DFT results

compound, method, result
AlInN2(010) (Pmc21) [wurtzite (10-10)] on gallium nitride (111)A (F-43m), r2SCAN+rVV10, work of separation W_sep 2.86 J/m^2; shortest nearest-neighbor distance across the interface 1.94 Å; interface dipole (ID) 0.65 eV
ScPt3(111) (Pm-3m) on tantalum disilicide (0001) (P6422), r2SCAN+rVV10, work of separation W_sep 4.45 J/m^2; shortest nearest-neighbor distance across the interface 2.37 Å; work function difference (ScPt3 minus TaSi2) 0.73 eV